Computed values

[r2SCAN meta-GGA] SrYSi3 in Cmcm: resistivity times mean free path along worst axis = 40.1 ×10⁻¹⁶ Ω m²
[r2SCAN meta-GGA] Mg3AgAl3Ge2 in P-62m: nearest neighbours (Al–Ge) = 2.59 Å, nearest neighbours (Ag–Al) = 2.66 Å, nearest neighbours (Mg–Ag) = 2.78 Å
[r²SCAN+rVV10] C11H16N4O2S in P-1: electrons per atom (filled shells, N 2p) = 3.4, band centre from the valence band top (filled shells, N 2p) = -4.87 eV, electrons per atom (filled shells, S 3p) = 3.8, band centre from the valence band top (filled shells, S 3p) = -3.12 eV
[r2SCAN meta-GGA] Ti4MnPd in P4/mmm: formation energy = -0.23 eV/atom
[r2SCAN meta-GGA] Y3Au2Al9 in Immm: mean interband ε2 from 800 to 2500 nm = 38
[r2SCAN meta-GGA] Sc5Co2Zn in I4/mcm: calculated band gap = 0.00 eV
[r²SCAN shifted to the HSE06 gap with spin–orbit coupling] SrPb3Se4 in I4/mmm: refractive index at 589 nm (across c) = 4.72, refractive index at 589 nm (along c) = 4.33
[r²SCAN with spin–orbit coupling] SiNCl in Pca2_1: valence spin splitting = 9 meV, valence spin splitting coefficient α = 0.10 eV Å, conduction spin splitting = 0.00 meV